Calculated properties

m-ZrO$_{2}$, O vacancy next to a Ga-on-Zr substitution, charge 0, spin 1/2, on the O site with 3 Zr at a mean 2.09 Å, about C1 symmetry, nucleus: Zr with 6 O at 2.04 to 2.26 Å, with the most spin | DFT-HSE06 (remark: hardly checked against measurements for such a metal; this charge is never the stable one; the orbital term is left out, and may be large; the isotropic part lacks core polarization) | anisotropic component (A∥ − A$_{iso}$)/2 of the ⁹¹Zr hyperfine tensor: -13.2 MHz
wurtzite GaN, Mg-on-Ga substitution next to a Fe-on-Ga substitution, energetically preferred configuration in each charge state | DFT-HSE06 (remark: not checked against measurements) | variation in defect formation energy with Fermi level at the top of the valence band, charge state -1, isotropic volume change of -1.5%: 74 meV | variation in defect formation energy with Fermi level at the top of the valence band, charge state -1, isotropic volume change of +1.5%: -76 meV | E$_{form}$(ε$_{biax}$ = -2%) − E$_{form}$(ε$_{biax}$ = 0), (001) plane, q = -1, E$_{F}$ = E$_{V}$: 108 meV | E$_{form}$(ε$_{biax}$ = +2%) − E$_{form}$(ε$_{biax}$ = 0), (001) plane, q = -1, E$_{F}$ = E$_{V}$: -293 meV | formation enthalpy change of the defect in charge state -1 with uniaxial loading along [100] to -1% strain, preferred orientation, Fermi energy at the valence-band edge: -18 meV | formation enthalpy change of the defect in charge state -1 with uniaxial loading along [100] to +1% strain, preferred orientation, Fermi energy at the valence-band edge: -62 meV
cubic BAs, Sr-on-B substitution | DD-RSH-CAM (remark: unreliable, as a larger cell changes the relaxation energy greatly; this method missed its lab check on levels) | relaxation energy for hole capture in charge state -1: 0.18 eV | average phonon energy ⟨ħω⟩ for hole trapping at a defect of charge -1: 39 meV
amorphous Si$_{2}$N$_{2}$O with surface concentrations [NH$_{2}$] = 1.7 nm⁻², [OH] = 3.4 nm⁻² and [NH] = 3.4 nm⁻², etch step (*NH)(*O)SiF2 + HF(g) + HF(g) → (*NH)SiF3 + *OH + HF(g) (HF breaking the Si-O back bond, with a second HF as the proton's relay; once the site has reacted with 1 HF), at the Si initially bonded to F at 1.58 and 1.60 Å, O at 1.62 Å and N at 1.68 Å, breaking its 1.62 Å bond, 1.18 nm² cell | r2SCAN+rVV10 (remark: this method missed its lab check on barriers; a higher saddle may lie on the way; a proton is already shared or passed in the adsorbed state; its edge-sharing tetrahedra may be unusually reactive; one patch of a glass that a learned potential made; one site of one small amorphous model; the saddle covers only a later part of the step; the surface is metastable, as it has a lower form) | forward barrier from the adsorbed state: 1.95 eV
rutile SnO$_{2}$, Sc-on-Sn substitution, charge 0, spin 1/2, about Cs symmetry, nucleus: Sn with 6 O at 2.06 to 2.08 Å, 4.8 Å from the atom with the most spin, mean of 2 alike | DD-PBE0 on HSE06 geometries (remark: the isotropic part lacks core polarization) | isotropic ¹¹⁹Sn hyperfine coupling constant A$_{iso}$: 15.6 MHz | axial component b of the tin-119 hyperfine tensor (A∥ = A$_{iso}$ + 2b): -0.73 MHz
gas-phase dissociative ionization e⁻ + Ru(NH2)(hfac)(CO)2 → Ru(hfac)(CO)2 + NH2⁺ + 2 e⁻, hfac: hexafluoroacetylacetonato | B2GP-PLYP-D3(BJ)//ωB97X-D3(BJ) (remark: not checked against measurements) | 0 K thermochemical threshold energy: 13.32 eV
clean W(100), one impact of a neutral 15 eV He atom, θ = 0°, trajectory passing 1.21 Å from one outermost W and 1.58 Å from a second outermost W, substrate at 0 K | RPBE on r2SCAN geometries (remark: not checked against measurements; one trajectory, not a mean; too near zero to tell its sign) | ΔE from the pre-impact slab and free projectile to the relaxed slab and everything that left it, at rest: -0.10 eV
amorphous InGaZnO_x (In/Ga/Zn molar ratio 2/3/1), O atom (bonded to 2 Ga and 2 Zn; to 1 Ga and 2 Zn without the defect; 1.78 Å from the defect) at an O vacancy (charge +2; the missing O was bonded to 1 In, 2 Ga and 1 Zn; nearest metals In at 2.0 Å, Ga at 2.0 Å, Zn at 2.2 Å, Ga at 2.4 Å and Ga at 3.4 Å) | DFT-r2SCAN (remark: not checked against measurements; a learned potential made the glass; includes a lasting rearrangement of the glass; without the cell's charged background, about 0.2 eV higher per unit of positive charge; with the core hole its sign may differ) | initial-state O 1s core-level shift (CLS) from the mean O binding energy in the defect-free film: 0.22 eV | O 1s binding energy shift in the initial-state approximation, relative to the same atom without the defect: 0.67 eV
cleavage of the Ga–As bond by HF in water for the Ga(OH)$_{2}$(H$_{2}$O)-AsH$_{2}$ cluster model of GaAs, no extra explicit H2O, [etchant] = 1 M, pathway where the new group coordinates to the metal first | ωB97M-V/SMD//B3LYP-D4 (remark: this method missed its lab check; in ωB97M-V/SMD it lies below a neighboring minimum, so is no barrier from that side; the vibrations don't confirm a saddle; includes the metal's uptake of water; the metal may hold too few waters) | Gibbs energy ΔG of the Ga–As bond-breaking transition state TS3 at 25 °C referenced to infinitely separated reactants: -16.7 kJ mol⁻¹
amorphous gallium-zinc oxide (1:5 Ga:Zn), O atom (bonded to 4 Zn; 3.07 Å from the defect) at interstitial H (charge -1; as H on metal; nearest metals Zn at 1.7 Å, Zn at 1.8 Å, Zn at 2.8 Å, Zn at 3.3 Å and Zn at 3.4 Å) | HSE06 on r2SCAN geometries (remark: such values missed their lab check; a learned potential made the glass; usually not the lowest form at this charge) | nuclear quadrupole coupling constant C_Q of ¹⁷O: 2.52 MHz
Pca21 ZrO$_{2}$ with N replacing 1.56% of the anions and H replacing 1.56% of the anions, Zr$_{32}$O$_{62}$NH periodic cell, no epitaxial constraint, relaxed lattice | r2SCAN+rVV10 | mean strain-clamped static permittivity, electronic plus ionic: 25.0 | ε$_{a}$ at fixed strain (static, long axis): 21.6 | ε$_{b}$ at fixed strain (static): 26.2 | static dielectric tensor component ε$_{33}$ at fixed strain, with 3 along the polar axis c: 27.1
wurtzite AlN, N vacancy next to a Si-on-Al substitution, charge -3, spin 1/2, about Cs symmetry, nucleus: Al with 4 N at 1.83 to 2.03 Å, 2.77 Å from the atom with the most spin | DFT-HSE06 (remark: the isotropic part lacks core polarization) | ²⁷Al isotropic hyperfine coupling constant: -5.60 MHz | ²⁷Al anisotropic hyperfine constant b (A∥ = a + 2b): 0.17 MHz
a Si dangling bond (backed by three Si) near the interface of HfSiO4 on Si(001), 0.5 Å into the Si from interface 2, the lower (001) face of Si against HfSiO4, total charge -1, reaction: Si-H → H in one of that atom's back bonds | HSE06 + transition-state theory with a kT/h prefactor (remark: one path at one site in one model; a carrier stays in the bands, so the reacting atoms have another charge; this method missed its lab check) | log10 of the forward rate constant (s⁻¹) from the ZPE-corrected barrier at 125 °C: -7.7 | log10 of the forward rate constant (s⁻¹) from the ZPE-corrected barrier at 400 °C: 0.9
TiTaN2 (space group I41/amd), Ag migration by the vacancy mechanism, an ordered alloy, on N's site, paired with a vacancy of N | PBEsol on r2SCAN geometries (remark: the same calculation in r2SCAN missed its lab check) | activation energy of diffusion at a fixed vacancy concentration: 2.11 eV
orthorhombic Hf0.5Zr0.5O2 between W(001) electrodes, O atom (bonded to 2 Zr at 2.02 to 2.15 Å and 1 Hf at 2.29 Å; 2.1 Å from the defect's centre; 4.0 Å into the orthorhombic Hf0.5Zr0.5O2 from the electrode's outer plane that the polarization points towards) at an O vacancy (2.0 Å into the orthorhombic Hf0.5Zr0.5O2 from the electrode's outer plane that the polarization points towards) in a stack | DFT-r2SCAN (remark: one small model of the interface) | topological (Bader) charge of O in the ground state: -1.35 e | number of electrons gained by the core-ionized atom in bands within ~1 eV of E$_{F}$: 0.00
C dangling bond (backed by three Si, a C adatom over a second-layer C) with added F near the interface of nitrided SiO2 on the polar faces of 4H-SiC, 0.4 Å inside the nitrided a-SiO$_{2}$ layer from interface 1, the (0001) Si face of 4H-SiC | DFT-HSE06 (remark: one site in one model; this method missed its lab check) | Fermi contact coupling of 29Si at the atom carrying the most spin, charge state +1: -56.4 MHz
amorphous indium-gallium oxide (1:1 In:Ga), In atom (bonded to 6 O; 3.38 Å from the defect) at an O vacancy holding one H (charge -1; as H on metal; the missing O was bonded to 2 In and 2 Ga; nearest metals Ga at 1.9 Å, In at 2.1 Å, In at 2.2 Å, Ga at 2.3 Å and Ga at 3.6 Å) | DFT-r2SCAN (remark: not checked against measurements; a learned potential made the glass; metals trap two of the electrons, and in HSE06 such forms are almost never as stable as charge +1; without the cell's charged background, about 0.2 eV higher per unit of positive charge; with the core hole its sign may differ) | initial-state In 1s core-level shift (CLS) from the mean In binding energy in the defect-free film: 0.09 eV | In 1s binding energy shift in the initial-state approximation, relative to the same atom without the defect: -0.21 eV
Sn at the (20$\bar{2}$1)[1$\bar{2}$10] symmetric tilt grain boundary of hcp Ru, substituted for Ru where the boundary is most open, one solute atom per 0.72 nm² of grain boundary | DFT-r2SCAN (remark: this method missed its lab check) | energy of the segregated solute minus that of the solute on a substitutional site in bulk Ru: -1.01 eV
amorphous InGaZnO$_{4}$ with a surface OH density of 6.9 nm⁻², band of the In-O stretch of OH bonded to Ga and In (mixed with the Ga-O stretch of OH bonded to Ga and In; one mode per cell) at the reacting site before the step O-H* + O-AlMe2* → (O)2AlMe* + CH4 (earlier: AlMe3 monomer binds at O-H and loses Me as CH4), computational cell 1.2 nm² in area | rev-vdW-DF2 (remark: not checked against measurements; one small patch, and a learned potential made the glass; less sure, as it couples to atoms that were held) | IR band intensity per simulation cell (electric field along the surface normal): 2.2 km/mol
clean Rh(111), band of the bend of CH bonded to two C and Co (the 5th highest in wavenumber of 6 such; 2 modes per cell) at the reacting site after the step CoCp(CO)2 → Co(C5H5)(CO)* + CO*, computational cell 1.0 nm² in area | DFT-PBEsol (remark: not checked against measurements; the product may have lower forms) | IR band intensity per simulation cell (electric field along the surface normal): 0.6 km/mol
diamond cubic Si (space group Fd-3m), N on Si's site next to interstitial O, net spin 0 μB at charge +1 and 1 μB at charge 0 | DFT-r2SCAN (remark: such energies were too low in their lab check) | classical (Franck-Condon) emission energy for radiative electron capture at charge +1: 0.25 eV | vertical optical transition energy for hole ionization at q = +1: 0.53 eV
amorphous InGaZnO_x (In/Ga/Zn molar ratio 1/4/1), Ga atom (bonded to 4 O; to 5 O without the defect; 2.32 Å from the defect) at an O vacancy (charge +2; the missing O was bonded to 2 Ga and 1 Zn; nearest metals Ga at 2.0 Å, Ga at 2.3 Å, Ga at 2.6 Å, Zn at 2.7 Å and In at 3.4 Å) | HSE06 on r2SCAN geometries (remark: such values missed their lab check; a learned potential made the glass; includes a lasting rearrangement of the glass) | ⁷¹Ga quadrupole coupling constant (C_Q): 18.3 MHz
amorphous InGaZnO_x (In/Ga/Zn molar ratio 2/1/3), O atom (bonded to 1 In, 1 Ga and 3 Zn at 1.88 to 2.38 Å), pristine, quenched model 7 | LAK on r2SCAN geometries (remark: such values missed their lab check; a learned potential made the glass) | nuclear quadrupole coupling constant C_Q of ¹⁷O: -0.95 MHz
gaseous NiBr, name: nickel monobromide | binary-encounter-Bethe (BEB) theory on G0W0 levels//ωB97X-D3(BJ) (remark: not checked against measurements) | total ionisation cross section σ$_{ion}$ for 10 eV electrons: 0.159 Å² | total ionisation cross section σ$_{ion}$ for 12 eV electrons: 0.737 Å² | total ionisation cross section σ$_{ion}$ for 15 eV electrons: 1.82 Å² | total ionisation cross section σ$_{ion}$ for 20 eV electrons: 3.28 Å² | total ionisation cross section σ$_{ion}$ for 30 eV electrons: 5.27 Å² | total ionisation cross section σ$_{ion}$ for 50 eV electrons: 7.08 Å²